compound  symmetry  system  functional  remark  result
Ti2Pt2GeSi  R3m  -  r2SCANh  -  theoretical smallest direct gap 2.018 eV
purple plague (Al2Au)  No. 225  Au-site Pd, 1 of 8 replaced  PBEsol  -  lattice constant a 5.987 Å; mean distance from the doped site to its 8 nearest neighbours 2.543 Å; change in volume per atom -0.674 %
RbAlO2 (rubidium aluminum oxide)  No. 33  -  LDA  doubtful: it includes the strain energy of another functional's geometry  formation energy -2.85 eV per atom
Ba2P (barium phosphide)  No. 166  -  SevenNet-0 (machine-learned potential)  doubtful: it relaxed to a cell whose proportions differ from the given one's by over 8%  volume 51.5 Å³ per atom
LiSc2Pt intermetallic  No. 225  (110) surface, 9.2 Å thick film  r2SCAN+rVV10  doubtful: it includes the strain energy of another functional's geometry  surface energy 1.52 J/m²
příbramite (CuSbSe2)  Pnma  (010) surface, 6.1 Å film  PBE  -  mean distance to the nearest neighbour 2.435 Å; distance between the film's outermost nuclei 4.242 Å; shortest distance between two atoms 2.350 Å
ordered CdS0.75Te0.25  No. 25  -  Stillinger-Weber (force field)  -  volume 26.9 Å³ per atom
BiSbSeTe2  No. 12  freestanding sheet, 1-layer  r2SCAN+D3(BJ)  -  ionization energy 5.29 eV